Computed values

Q: What does RPBE on rescaled r2SCAN geometries give for an unsupported (100) film with a thickness of 0.64 nm, made of TiN (Fm$\bar{3}$m, #225) (3-atomic-layer slab, ordered O adsorption on the top side at a coverage of 5.6 × 10¹⁴ atoms/cm²) (remark: this method missed its lab check on elements' work functions; partly reconstructed from the ideal cut)?
A: The work function (mean of the top and bottom faces) is 4.76 eV.

Q: What does DFT-HSE06 give for interstitial W diffusion in alpha-GaN (path: the lowest for long-range travel within one plane, charge +3) (remark: not checked against measurements)?
A: The migration barrier is 1.35 eV and the migration volume (positive if pressure raises the barrier) is 1.6 Å³.

Task: estimate the HSE06 on r2SCAN geometries result for an O atom (bonded to 1 Ga and 2 Zn; 3.66 Å from the defect) at an O vacancy (charge +2; the missing O was bonded to 1 In and 3 Zn; nearest metals Zn at 1.9 Å, Zn at 2.1 Å, In at 2.2 Å, Zn at 2.5 Å and Zn at 3.6 Å) in amorphous multicomponent oxide with In, Ga and Zn cations in a mole ratio of 1:1:4 (remark: such values missed their lab check; a learned potential made the glass; the sign means little, as η is near 1).
Answer: quadrupole coupling C_Q of ¹⁷O 4.99 MHz

Q: What does r2SCAN+rVV10 give for a surface Al atom (bonded to 3 N, and to P of the adsorbate; level with the adsorbate-free surface's top heavy atom) beside intact adsorbed PH3 on clean (10$\bar{1}$0)-oriented AlN surface (coverage = 1.08/nm2)?
A: The shortest bond length Al-N is 1.79 Å, the longest bond length Al-N is 1.88 Å and the bond length Al-P (to the adsorbate) is 2.51 Å.

Task: estimate the transition-state theory on rev-vdW-DF2//r2SCAN+rVV10 result for the etch step (*Si)2SiF2 + HCl(g) → (*Si)SiClF2 + *SiH (HCl breaking the Si-Si back bond; once the site has reacted with 1 F2) on silicon (100) surface in the 2×1 reconstruction with one fluorine atom at each end of every dimer (cell area 1.18 nm²) (remark: r2SCAN+rVV10 missed its lab check on barriers).
Answer: log10 of the rate of crossing the barrier in s⁻¹ (from the gas at 1 Torr, per free site, 25 °C) -19.9, log10 of the rate of crossing the barrier in s⁻¹ (from the gas at 1 Torr, per free site, 250 °C) -10.1, log10 of the rate of crossing the barrier in s⁻¹ (from the gas at 1 Torr, per free site, 600 °C) -4.7, log10 of the rate constant of crossing the barrier in s⁻¹ (from the adsorbed state, 25 °C) -13.4 and log10 of the rate constant of crossing the barrier in s⁻¹ (from the adsorbed state, 250 °C) -2.6

Q: What does rev-vdW-DF2//r2SCAN+rVV10 give for ZnCl$_{2}$ precursor or reactant on an unpassivated β-Ga$_{2}$O$_{3}$(010) surface (coverage 0.73 per nm², reacted: split into ZnCl (on Ga and O) and Cl (on Ga), 1 Zn-Cl bond opened) (remark: not checked against measurements; the surface is metastable, as it has a lower form; other products may be lower)?
A: The reactive adsorption energy from the gas (negative if exothermic) is -2.77 eV.

Task: estimate the r2SCAN ΔSCF on r2SCAN+rVV10 geometries result for a Cl atom (bonded to Si of the surface) of reacted Cl2 (split into Cl (on Ge) and Cl (on Si)) on (2×1)-reconstructed Si$_{0.5}$Ge$_{0.5}$(100) with each dimer atom capped by a single H (coverage = 0.82/nm2) (remark: not checked against measurements; one random arrangement of the alloy; other products may be lower).
Answer: core-level Cl 2p3/2 binding-energy shift (relative to Cl bonded to Cl in gaseous Cl2) -4.09 eV, initial-state part of the Cl 2p3/2 shift (relative to Cl bonded to Cl in gaseous Cl2) -1.62 eV and final-state (screening) part of the Cl 2p3/2 shift (relative to Cl bonded to Cl in gaseous Cl2) -2.47 eV

Task: estimate the RPBE result for Ti replacing W in WSi$_{2}$ (I4/mmm, #139) (remark: not checked against measurements).
Answer: formation energy relative to that of Ti's most stable site (extreme W-rich limit, where a native defect costs no energy) 2.24 eV, formation energy relative to that of Ti's most stable site (extreme Si-rich limit, where a native defect costs no energy) 0.00 eV and formation energy relative to that of Ti's most stable site (chemical potentials midway between their two extremes) 0.00 eV